Co at the Si position (CoSi) in 3C-silicon carbide (F-43m, #216) (3C polytype, charge 0, spin 1/2, about Cs symmetry, nucleus: C with 3 Si at 1.86 to 1.90 Å and 1 Co at 1.93 Å, 1.93 Å from the atom with the most spin) was studied in DD-PBE0 on HSE06 geometries, where its carbon-13 contact hyperfine coupling equals -17.8 MHz, its anisotropic ¹³C HFC A_aniso (A∥ = A_iso + 2A_aniso) equals -6.74 MHz and its local spin population from Voronoi analysis equals -0.052 electrons.
Within HSE, a complex of substitutional S and substitutional Ge (SC–GeC) in cubic diamond (carbon) (charge -1, spin 1/2, about Cs symmetry, nucleus: C with 4 C at 1.53 to 1.59 Å, 4.56 Å from the atom with the most spin) is found to have a carbon-13 contact hyperfine coupling of 55.5 MHz, an anisotropic ¹³C HFC A_aniso (A∥ = A_iso + 2A_aniso) of -0.33 MHz, a local spin population from Voronoi analysis of 0.019 electrons and an integrated s spin density inside the atomic PAW sphere of 0.007 electrons.